First-principles data

Calculations on orthorhombic NaMnPdO4 (space group Imma, no. 74) with r2SCAN + spin-orbit coupling yield a MAE density of 1.39 MJ/m³ and a magnetic anisotropy energy (MAE) of 0.72 meV per magnetic atom.

Calculations on orthorhombic Fe3Co2Pt3 (space group Immm, no. 71) with r2SCAN + spin-orbit coupling yield a MAE density of 5.88 MJ/m³, a magnetic anisotropy energy (MAE) of 0.77 meV per magnetic atom, an anisotropy field of 9.5 T, a κ (magnetic hardness) of 1.74, a theoretical maximum energy product of 485 kJ/m³ and a magnetic polarization J (spin only) of 1.56 T.